DFT results

| formula | symmetry | case | method | remark | result |
|---|---|---|---|---|---|
| Ti2Se | C2/m | - | HSE06 | - | density of states within about 0.4 eV of the Fermi energy 0.527 states/eV per atom |
| Rb2TaF2Br4(110) | #12 | 5.9 Å thick film | HSE03+SOC | - | density of states within about 0.2 eV of the Fermi energy 0.566 states/eV per atom |
| Hg2Zn4STe5 | #8 | neutral Hg-on-Zn antisite (site 4 of 4), relative to the pure elements, supercell of 36 atoms | HSE06 | doubtful: it includes the strain energy of another functional's geometry | formation energy E_f 0.87 eV |
| Rb2Sb2Al2O7 | P-3m1 | (10-11) surface, 12.7 Å film | PBEsol+D3(BJ) | doubtful: it includes the strain energy of another functional's geometry | surface formation energy 1.13 J/m^2 |
| Ca2SnTe3 | P-3m1 | (11-20) surface, 4.5 Å film | HISS | - | valence band maximum below the vacuum level 5.44 eV |
| ordered Sc0.5In0.5N | #1 | substitutional Ti impurity at the Sc site (site 3 of 3), site fraction 1/6 | r²SCAN | - | substitution energy E_sub 1.05 eV |
| Ag3Cu7 | #99 | - | MACE-MPA-0 (machine-learned potential) | - | polycrystalline shear modulus in the Voigt-Reuss-Hill approximation 32.67 GPa; isotropic Young's modulus in the Voigt–Reuss–Hill (VRH) scheme 89.20 GPa; single-crystal elastic constant C11 156.0 GPa; single-crystal elastic constant C12 69.98 GPa; single-crystal elastic constant C13 105.3 GPa; single-crystal elastic constant C33 119.6 GPa |
| Rb2PdN2O4Cl2(100) | #64 | 7.6 Å thick film | r2SCAN+SOC | doubtful: it includes the strain energy of another functional's geometry | surface formation energy 0.14 J/m^2 |
| Sc3Ni8In | #156 | - | optB86b-vdW | doubtful: it includes the strain energy of another functional's geometry | formation energy per atom -0.48 eV per atom |
| Pt5Pd3(110) | #123 | 7.8 Å thick film | PBEsol | - | surface formation energy 2.14 J/m^2 |
| ordered W0.75Mo0.25S0.5SeTe0.5 | #156 | substitutional Br impurity at the Se site (site 3 of 4), site fraction 1/12 | HSE06+D3(BJ) | - | calculated gap between the highest occupied and lowest unoccupied levels 0.000 eV; largest atomic spin magnetic moment 0.270 Bohr magnetons |
| uranium sesquinitride (U2N3) | #164 | (0001) facet, 11.3 Å thick film | PBEsol | - | workfunction 3.98 eV |